DFT results

We ran r2SCAN on HSE06 geometries on Li replacing Al in 2H-aluminum nitride (charge +1, spin 3/2, about C3v symmetry, nucleus: N with 4 Al at 1.88 to 1.90 Å, 2.93 Å from the atom with the most spin, mean of 6 alike) and found that its ¹⁴N nuclear quadrupole coupling constant is 0.23 MHz and its spin-up minus spin-down electron count in the atom's Voronoi cell is 0.049 electrons.
When O replacing N complexed with Li replacing Ga in wurtzite gallium nitride (P6$_{3}$mc, #186) (charge 0, spin 1/2, about Cs symmetry, nucleus: N with 3 Ga at 1.94 Å, with the most spin) is calculated with r2SCAN on HSE06 geometries, the ¹⁴N nuclear quadrupole coupling constant is 3.60 MHz and the spin-up minus spin-down electron count in the atom's Voronoi cell is 0.698 electrons.